r²SCAN with half a core hole gives an O atom (neighbours Ga at 1.83 Å (which has 4 O), Zn at 1.94 Å (4 O), Zn at 2.02 Å (4 O); 3.4 Å from the defect) at an O vacancy (charge 0; the missing O was bonded to 1 Ga and 3 Zn; nearest metals Ga at 1.6 Å, Zn at 1.8 Å, Zn at 2.5 Å, Zn at 2.7 Å and Ga at 3.6 Å) in amorphous Ga-Zn oxide (Ga:Zn = 1:1) (1 eV broadening, energy scale calibrated to ZnO's measured peak) (remark: such values missed their lab check; a learned potential made the glass) an onset of the O K-edge absorption (where the cross-section reaches 0.25 Mb) of 531.54 eV, a centroid of the O K-edge absorption (over 528 to 548 eV) of 539.15 eV, a peak energy of the O K-edge absorption (1st of 3 peaks) of 534.7 eV, a peak energy of the O K-edge absorption (2nd of 3 peaks) of 538.0 eV and a peak energy of the O K-edge absorption (3rd of 3 peaks) of 543.5 eV.
r²SCAN with half a core hole gives an O atom (of a hydroxyl; neighbours Ga at 1.91 Å (which has 4 O), In at 2.08 Å (5 O); H at 0.989 Å; 0.99 Å from the defect) at interstitial H (charge +1; as a hydroxyl; nearest metals Ga at 2.4 Å, Ga at 2.5 Å, In at 2.7 Å, Ga at 2.8 Å and In at 3.5 Å) in InGaZnO4 in a low-density amorphous state at 5.53 g/cm³ (1 eV broadening applied, energy calibrant: measured ZnO peak) (remark: such values missed their lab check; a learned potential made the glass) an onset of the O K-edge absorption (where the cross-section reaches 0.25 Mb) of 533.18 eV, a centroid of the O K-edge absorption (over 528 to 548 eV) of 540.34 eV, a peak energy of the O K-edge absorption (1st of 3 peaks) of 536.4 eV, a peak energy of the O K-edge absorption (2nd of 3 peaks) of 541.1 eV and a peak energy of the O K-edge absorption (3rd of 3 peaks) of 546.5 eV.
r²SCAN with half a core hole predicts that an O atom (of a hydroxyl; neighbours Ga at 1.95 Å (which has 5 O), Ga at 2.03 Å (6 O), In at 2.32 Å (5 O); H at 0.994 Å; 0.99 Å from the defect) at interstitial H (charge +1; as a hydroxyl; nearest metals Ga at 2.5 Å, Ga at 2.6 Å, Ga at 2.6 Å, In at 2.8 Å and In at 2.9 Å) in amorphous In-Ga oxide (In:Ga = 2:1) (1 eV broadening, energy scale calibrated to ZnO's measured peak) (remark: such values missed their lab check; a learned potential made the glass) has an onset of the O K-edge absorption (where the cross-section reaches 0.25 Mb) of 534.42 eV, a centroid of the O K-edge absorption (over 528 to 548 eV) of 540.67 eV, a peak energy of the O K-edge absorption (1st of 3 peaks) of 536.5 eV, a peak energy of the O K-edge absorption (2nd of 3 peaks) of 540.3 eV and a peak energy of the O K-edge absorption (3rd of 3 peaks) of 542.0 eV.